First-principles data

Cu<sub>6</sub>Si (#123) by DFT-LDA → electronic DOS in a window of about ±0.2 eV centered on the Fermi energy 0.284 states/eV per atom
AlGa (#221) by GGA-PBEsol → electronic DOS in a window of about ±0.2 eV centered on the Fermi energy 0.401 states/eV per atom, average Fermi velocity 16.13 10⁵ m/s, energy relative to the Amm2 phase 21.48 meV atom⁻¹